First-principles data

We ran PBEsol on In3NAs2 in P3m1 (at 2 GPa) and found that its average volume per atom is 23 Å³ per atom.
As measured, unstrained V3Ni (Cr3Si type, Pm-3n) has a = 4.7 Å. We ran r²SCAN on A15 V$_{3}$Ni (-1% uniaxial strain along [111]) and found that its lattice constant a is 4.636 Å, its density is 7.051 g/cc, its average nearest-neighbor distance ⟨d$_{NN}$⟩ is 2.384 Å, its minimum first-shell distance around Ni is 2.583 Å, its longest Ni bond length in the first coordination shell is 2.600 Å and its avg. transverse strain ε$_{T}$ is 0.335 %.